Computed values

With r2SCAN, we obtain for Mg4RhCu3 [P4/mmm] a DOS at the Fermi level of 0.42 per eV per atom.